Computed values

Formula	Case	Theory	Remark	Length of the new Si-Si bond in the product [Å]	Final-state N–Si bond length (new bond) [Å]
bare silicon (100) surface with p(2×2) buckled dimers	reaction SiH3(NiPr2) → SiH3* + NiPr2* (dissociative adsorption), 1.18 nm² surface cell	r2SCAN+rVV10	the path was followed in a higher electronic state	2.34	1.73